Calculated properties

PET-OMat-S (machine-learned potential) run on arsenic triselenide [#12], Au(As) center (6-fold site), site fraction 1/12 (remark: doubtful: it includes the strain energy of another functional's geometry) finished: energy of substitution = 0.7 eV
r2SCAN run on LaNiBi [#194], Cd(Bi) center, site fraction 1/12 finished: energy of substitution = 1.9 eV
r2SCAN run on D022 TaPd3, vanadium incorporated on the Pd sublattice (site 1 of 2), site fraction 1/27 finished: energy of substitution = 1.2 eV
rVV10 run on Ge3Te4 [#166], Co(Ge) center (site 1 of 2), site fraction 1/12 (remark: doubtful) finished: energy of substitution = -0.4 eV
r2SCAN run on MgLaYAl [#216], Ba(La) center, site fraction 1/8 (remark: doubtful: it includes the strain energy of another functional's geometry) finished: energy of substitution = 1.1 eV
HSE06 run on AuAgF6 [#149], Cd(Ag) center, site fraction 1/6 finished: energy of substitution = -1.8 eV
r²SCAN+SOC run on Hf3Pd4Ge2Si2 [C2/m], Zr substituting for Hf (13-fold site), 1 in 9 (remark: doubtful: it includes the strain energy of another functional's geometry) finished: energy of substitution = -0.3 eV
SevenNet-0 (machine-learned potential) run on wurtzite indium arsenide, Ge(In) center, site fraction 1/18 finished: energy of substitution = 0.5 eV
HSE06 run on Zr3CrAl2C2 [P3m1], Mn substituting for Cr, 1 in 4 finished: energy of substitution = 0.3 eV
PBEsol run on CoPtGe4 [#166], Ni(Pt) center, site fraction 1/4 finished: energy of substitution = 0.5 eV
HSE06 run on Sr3Zn2Sn2 [C2/m], Ca substituting for Sr (12-fold site), 1 in 15 (remark: doubtful: it includes the strain energy of another functional's geometry) finished: energy of substitution = 0.2 eV
PBEsol run on Co5Al6 [#12], Cd(Al) center (12-fold site), site fraction 1/18 finished: energy of substitution = 1.9 eV
PET-OMAD-S (machine-learned potential) run on TaNb2Ge2 [#127], In(Ge) center, site fraction 1/12 finished: energy of substitution = 1.8 eV
HSE06 run on Ca2SnGeSe4 [#10], Al(Ge) center, site fraction 1/4 finished: energy of substitution = 0.1 eV
rev-vdW-DF2 run on ZrSnS2Se2 [#156], Sb(S) center (next to 3 Zr), site fraction 1/8 finished: energy of substitution = 2.8 eV
r2SCAN run on Nb3V2C2N3 [#156], Zr(Nb) center (site 1 of 3), site fraction 1/12 finished: energy of substitution = 0.5 eV